Computed values

r2SCAN+rVV10 predicts that GeAsTe<sub>3</sub> [P2<sub>1</sub>/m] has a formation energy from the elements of 0.02 eV atom⁻¹.

r²SCAN gives PtCu<sub>24</sub>Al<sub>7</sub> [Imm2] a formation energy from the elements of -0.19 eV atom⁻¹.

r2SCAN+rVV10 predicts that Hg4BeTe5 [I-4] has a formation energy from the elements of -0.21 eV atom⁻¹.

r²SCAN gives Sr<sub>4</sub>LaO(BO<sub>3</sub>)<sub>3</sub> [Cm] a formation energy from the elements of -3.17 eV atom⁻¹.

r2SCAN+rVV10 predicts that perovskite ThTaN<sub>3</sub> has a formation energy from the elements of -1.56 eV atom⁻¹.

r²SCAN gives LiBa<sub>2</sub>Fe<sub>2</sub>N<sub>3</sub> [C2/c] a formation energy from the elements of -0.66 eV atom⁻¹.

r²SCAN predicts that Ca<sub>2</sub>Zn<sub>2</sub>Te [P-6m2] (no spin) has a formation energy from the elements of -0.83 eV atom⁻¹.

r²SCAN gives Gd<sub>3</sub>CuO<sub>6</sub> [Cmc2<sub>1</sub>] a formation energy from the elements of -2.91 eV atom⁻¹.